formula; space group; case; functional; result
PtNbSi2; P4/nmm; cell parameters taken from NbNiSi2; optB86b-vdW; near-Fermi-level density of states (DOS, window half-width ≈ 0.2 eV) 0.451 states/eV per atom
Pb4SiGe3; P3m1; -2.25% biaxial strain in the (10-10) plane; DFT (PBEsol); "near-Fermi-level density of states (DOS, window half-width ≈ 0.2 eV) 0.182 states/eV per atom; energy relative to the unstrained structure 8.430 meV/atom; average in-plane stress (tensile positive) -1.948 GPa"
MoCr3W2; Amm2; -; HSE06 hybrid DFT; near-Fermi-level density of states (DOS, window half-width ≈ 0.2 eV) 0.427 states/eV per atom
PtRuMoW; Pmmm; -; r2SCAN meta-GGA; "near-Fermi-level density of states (DOS, window half-width ≈ 0.2 eV) 0.535 states/eV per atom; ⟨vF⟩ 6.037 10⁵ m/s; isotropic shear modulus μ (Hill approximation) 171.8 GPa; Hill Young's modulus EH 436.3 GPa; ν_VRH 0.270; longitudinal sound velocity vl (polycrystalline) 5.832 km s⁻¹"
Ru3Ta; Pm-3m; -; DFT (PBEsol); "near-Fermi-level density of states (DOS, window half-width ≈ 0.2 eV) 1.094 states/eV per atom; ⟨vF⟩ 4.905 10⁵ m/s; free-carrier plasma energy averaged over all directions 7.977 eV; ρ0λ averaged over transport directions 4.835 10⁻¹⁶ Ω m²"
YZnSbO; R-3m; -; rMS-RPBEl; near-Fermi-level density of states (DOS, window half-width ≈ 0.2 eV) 0.069 states/eV per atom
Al4Ni2TaTi; Pmm2; -; DFT-LDA; near-Fermi-level density of states (DOS, window half-width ≈ 0.2 eV) 0.720 states/eV per atom
Al4NSb3; I-42m; [110] axis strained by +4.5%, remaining dimensions unchanged; DFT-LDA; near-Fermi-level density of states (DOS, window half-width ≈ 0.2 eV) 0.122 states/eV per atom
SnRuLu; P4/nmm; cell parameters taken from LaRuSn; rev-vdW-DF2; near-Fermi-level density of states (DOS, window half-width ≈ 0.2 eV) 0.801 states/eV per atom
Ru3Sc2Ta; P4/mmm; cell parameters taken from TaTi2Ru3; DFT-LDA; near-Fermi-level density of states (DOS, window half-width ≈ 0.2 eV) 0.293 states/eV per atom
AuRbS; P-6m2; cell parameters taken from RbAgS; DFT-LDA; near-Fermi-level density of states (DOS, window half-width ≈ 0.2 eV) 0.062 states/eV per atom
RhRu7; Fm-3m; -; OFR2; near-Fermi-level density of states (DOS, window half-width ≈ 0.2 eV) 1.006 states/eV per atom